Computed values

Compound & Space group & Case & Method & Remark & Work function Φ [eV] & experimental value \\
\hline
rhodium (557) surface & Fm-3m, no. 225 & stepped surface with (111) terraces, unreconstructed & r2SCAN+rVV10 on rescaled PBEsol geometries & not checked against measurements; run without spin, though a magnetic state lies lower & 5.06 & Rh (Fm-3m): work function = 4.98 eV (thermionic emission) \\
TiN & Fm-3m & (501) surface, unreconstructed, vicinal to (100) & r2SCAN+rVV10 on rescaled PBEsol geometries & not checked against measurements & 2.91 & TiN (Fm-3m): work function = 3.74 eV \\
Rh2Si & Pnma & (100) surface, outer planes as cut: Rh/Rh/Si/Si at depths of 0.0/0.7/1.1/1.4 Å, axes: 5.5 × 3.9 × 7.4 Å & optB88-vdW//rev-vdW-DF2 & not checked against measurements & 4.76 & - \\
tantalum (100) surface & - & - & r2SCAN+rVV10 & - & 3.90 & - \\